Computed values

- bare La2O3(0001) in its hexagonal polymorph, ordered monolayer of the thiol C12H26S (R-SH → RS* + H*, R = dodecyl, H* on a surface anion): optB88-vdW on rev-vdW-DF2 geometries (remark: not checked against measurements; a small difference, which magnifies errors; at one density or more, includes a rearrangement of the surface) reaction energy per added molecule (on going from 2.99 to 3.74 per nm², negative if favourable) -4.0 eV, reaction energy per added molecule (on going from 3.74 to 4.99 per nm², negative if favourable) 0.2 eV
- beta-Si3N4 (P63/m), Ir on Si's site, charge +1, no free-carrier scattering, 1e20 defects/cm³, averaged over directions: r²SCAN + T-matrix and Boltzmann transport (remark: this method missed its lab check on dopants that give free carriers; the defect's scattering is probably a little low; this method makes the pure crystal's conductivity far too high) lattice thermal conductivity at 300 K (with only the defect's force-constant change) 91.8 W/(m K)
- reaction Al(N(CH3)2)3* → Al(N(CH3)2)2* + N(CH3)2* on Al-terminated θ-CuAl2(001) precovered with 1.1 iPr-amd per nm², 1.83 nm² cell, iPr-amd: N,N'-diisopropylacetamidinate: rev-vdW-DF2 (remark: this method missed its lab check on clean surfaces' barriers) energy of the transition state relative to the gas-phase reactant -1.53 eV, energy of the transition state less that on the clean surface, both relative to the gas 0.29 eV
- amorphous In-Ga-Zn oxide (In:Ga:Zn = 1:2:1), Zn atom (bonded to 4 O; 2.57 Å from the defect) at interstitial H (charge -1; as a hydroxyl; nearest metals Ga at 2.2 Å, Zn at 2.4 Å, Zn at 2.5 Å, Ga at 2.5 Å and Zn at 2.6 Å): HSE06 on r²SCAN geometries (remark: such values missed their lab check; a learned potential made the glass; metals trap two of the electrons, and in HSE06 such forms are almost never as stable as charge +1; includes a lasting rearrangement of the glass) quadrupole coupling C_Q of ⁶⁷Zn -29.2 MHz
- chlorine-terminated Ge(001)-2×1 surface, neutral Te atom on Ge's site, 1.28 nm² slab cell: r²SCAN+rVV10 mean length of the Te atom's bonds to the host (in the top atomic layer) 2.68 Å, mean length of the Te atom's bonds to the host (in the second atomic layer) 2.67 Å, mean length of the Te atom's bonds to the host (in the third atomic layer (between the dimer rows)) 2.74 Å, mean length of the Te atom's bonds to the host (in the fourth atomic layer (between the dimer rows)) 2.75 Å, mean length of the Te atom's bonds to the host (in the fourth atomic layer (under a dimer row)) 2.71 Å, mean length of the Te atom's bonds to the host (in the sixth atomic layer) 2.73 Å
- wurtzite ZnO, In_Zn–V_O pair, total spin moment of 1 μB in the +2 charge state and 0 μB in the +1 charge state: HSE06 (remark: one charge is never the lowest (negative U); the pair isn't bound at some charges; such barriers missed their lab check, and real ones can be far lower) classical capture barrier from the configuration-coordinate curves (electron capture at charge +2) 0.39 eV, Marcus capture barrier (electron capture at charge +2) 0.34 eV, classical capture barrier from the configuration-coordinate curves (hole capture at charge +1) 0.04 eV, Marcus capture barrier (hole capture at charge +1) 0.04 eV
- interstitial Ni atom in hydrogenated amorphous carbon (a-C:H) containing 36 at.% H, net charge 0, mean of per-cell minimum-energy sites: HSE06 on r²SCAN geometries (remark: not checked against measurements; the glass is a bond-switching model) solution energy (against a free Ni atom) -2.51 eV
- monoclinic ZrO2, Zr_i defect, total magnetic moment 0 μB for q = 0 and 1 μB for q = -1, metastable configuration at q = 0: DD-r²SCAN (remark: a lower electronic state was found; such values missed their lab check) vertical photoionization energy (electron release from charge -1) 1.47 eV
- surface reaction CH3CH(CH3)OH* → CH3CH(CH2)OH* + H* over Ir(111) at a Me-amd coverage of 2.5 per nm², 1.61 nm² cell, Me-amd: N,N'-dimethylacetamidinate: r²SCAN+rVV10//rev-vdW-DF2 (remark: the same calculation in rev-vdW-DF2 missed its lab check on clean surfaces' barriers; any barrier to entering the layer is left out) energy of the transition state relative to the gas-phase reactant 0.09 eV
- bixbyite In2O3 (Ia-3), C_O–Ga_In pair, charge state +2, C1 symmetry: HSE06 at r²SCAN's lattice mean distance from C to 2 O neighbours (for the defect's C) 1.267 Å
- ordered AlSb0.5As0.5 (P-4m2), Ta_Al defect, alloy with an ordered atomic arrangement: r²SCAN+rVV10 with HSE06 band edges (remark: spin-orbit coupling matters here, and is left out; less sure for a partly filled d or f shell; a charge may not be stable) transition level above valence band (+2/+1) 0.21 eV, transition level below conduction band (+2/+1) 1.12 eV
- 3C-GaP, Rh_Ga defect, total spin moment of 0 μB in the +2 charge state and 1 μB in the +1 charge state: HISS (remark: such values missed their lab check) emission width at 0 K (electron capture at charge +2) 0.17 eV
- the gas-phase oxidative addition MoCp2 + GeH4 → MoH(GeH3)Cp2: transition-state theory with Eckart tunneling on PBE0-D3(BJ)//ωB97X-D3(BJ) (remark: the same calculation in ωB97M-V missed its lab check on rates; spin-contaminated; needs a change of spin, so may be far slower; another path, which needs no crossing of spins, may set the rate; may be far slower at low pressure) log10 of the rate constant in cm³ molecule⁻¹ s⁻¹ (100 °C, singlet path, high-pressure limit) -16.8, log10 of the rate constant in cm³ molecule⁻¹ s⁻¹ (200 °C, singlet path, high-pressure limit) -15.9, log10 of the rate constant in cm³ molecule⁻¹ s⁻¹ (300 °C, singlet path, high-pressure limit) -15.3, log10 of the rate constant in cm³ molecule⁻¹ s⁻¹ (400 °C, singlet path, high-pressure limit) -14.8
- F-doped Zn2SnO4 (P4122) with 1.56% of the O sites substituted (7.7×10²⁰ cm⁻³), periodic array of neutral dopants, site beside 3 Zn and 1 Sn, at the undoped r2SCAN lattice, site symmetry 1, no SOC: r2SCAN (remark: not checked against measurements; another form is close in energy, and other methods may prefer it) Fermi level above the conduction band edge (undoped host with as many electrons in rigid bands) 0.966 eV, density of states at the Fermi level (undoped host with as many electrons in rigid bands) 1.5e+21 per eV per cm³
- hydrogenated a-SiC containing 42 atom % H (Si40C44H60 supercell), reaction Si-H + H2S → Si-SH + H2 of one molecule with one Si-H bond, for one typical 1.48 Å Si–H bond, with the attacked Si bonded to 1 H, 1 C and 2 Si, and the leaving H to 1 Si: r²SCAN+rVV10 (remark: this method missed its lab check on reaction energies; the glass is a bond-switching model) free energy of reaction (each gas at 1 bar, with the by-product removed to the gas, 25 °C) 0.44 eV, free energy of reaction (each gas at 1 bar, with the by-product removed to the gas, 400 °C) 0.57 eV, free energy of reaction (each gas at 1 bar, with the by-product removed to the gas, 900 °C) 0.71 eV
- gas-phase oxidative addition Ru(cymene) + H2S → RuH(cymene)(SH), cymene: p-cymene: PW6B95-D3(BJ)//ωB97X-D3(BJ) (ωB97X-V for some structures) (remark: the same calculation in ωB97M-V missed its lab check on activation energies) activation enthalpy at 298 K (from separated reactants, triplet path) -85.5 kJ/mol
- reaction Ru(CH2CHCHCH2)(PhEt)* → Ru(cyclo[C(CHCH3)CHCHCHCHCH])(CH2CHCHCH2)* + H* on Ru(0001) precovered with 3.8 NH per nm², 1.59 nm² cell, PhEt: ethylbenzene: RPBE//rev-vdW-DF2 (remark: a bond is so stretched that an adsorbate may be little more than its pieces; the reactant is unbound in this method, so this means little) activation barrier from the adsorbed reactant 0.75 eV
- polar orthorhombic (Pca21) ZrO2 with Ge on 3.12% of the cation sites and Sn on 3.12% of the cation sites, stress-free, one quasi-random Zr30GeSnO64 cell, single domain, axis 1 the long one and 3 along the polarization as counted from fluorite: HSE06 (remark: not checked against measurements) piezoelectric constant d33 -2.2 pm/V, piezoelectric constant d31 -8.5 pm/V, piezoelectric constant d32 -2.3 pm/V, piezoelectric constant d15 -7.7 pm/V, piezoelectric constant d24 9.4 pm/V, piezoelectric constant d33,f of a clamped film (along c) -4.53 pm/V
- Co (Fm-3m), interstitial-interstitial C–N complex, 108-atom host supercell: RPBE on rescaled r²SCAN geometries (remark: not checked against measurements) binding energy (of the most stable configuration found, positive if they attract) -0.004 eV
- TiSi2 (Cmcm), interstitial I diffusion, at the rate-limiting saddle point for three-dimensional migration, I adjacent to 2 Ti and 5 Si, host Si shifted off the lattice sites, while at equilibrium I replaces one Si and pushes it out: r2SCAN Bader charge of I -0.82 e, Bader volume of I 21.9 Å³
- CuCl(110) surface, ligand transfer Cl* + Hdmae → dmae* + HCl (dmae = 2-dimethylaminoethoxide), which hands dmae to a top Cu atom (originally bonded to 3 Cl), lateral cell area of 1.60 nm²: HSE06-D3(BJ)//r²SCAN+rVV10 (remark: not checked against measurements; the product has a lower form; the whole slab distorted, so it may not be the real surface) reaction energy (from the separated reactants to the separated products) 1.44 eV, desorption energy of the gaseous product 0.36 eV
- TaN(100) (cubic, clean, distorted), C atom (bonded to 3 H and C; one of 2 alike) of intact adsorbed Ru(EtCp)2, areal coverage of 0.65 per square nanometer: RPBE ΔSCF on r²SCAN+rVV10 geometries (remark: not checked against measurements; the thin slab distorts; the surface is metastable, as it has a lower form; a lower magnetic state wasn't used; partly dissociated, with a bond stretched by over 18%; the slab is probably too thin, so it may be 0.4 eV off; a bond of the surface opens; the hole is probably overscreened in this small cell; a charge-transfer final state, so the main line may lie higher) core-level C 1s binding-energy shift (relative to C bonded to 3 H and C in gaseous Ru(EtCp)2, after adding the adsorbate-free surface's work function) -1.16 eV
- hydroxylated monoclinic HfO2(001) surface (7.6 bridging OH/nm²), Cl atom (in Cl5Si2; bonded to Si, and to Hf of the surface) of the adsorbed product of the step O-H* + Si2Cl6 → O-Si(SiCl3)Cl2* + HCl (SiCl3 = trichlorosilyl), areal coverage of 0.95 per square nanometer: HSE06 ΔSCF on r²SCAN+rVV10 geometries (remark: not checked against measurements; the product may have lower forms) core-level Cl 2p3/2 binding-energy shift (relative to Cl bonded to Si in gaseous Si2Cl6) -1.80 eV
- NbAl3 (I4/mmm), P migration by the interstitial mechanism, in the fastest direction, within the (001) plane, under 1 bar each of PH3 and H2, as if the solution stayed dilute and no compound formed: RPBE + harmonic transition-state theory on rescaled r²SCAN geometries and vibrations (remark: not checked against measurements) log10 of the permeability in atoms/(m s) (100 °C) -38.4, log10 of the permeability in atoms/(m s) (400 °C) -11.0, log10 of the permeability in atoms/(m s) (800 °C) 1.9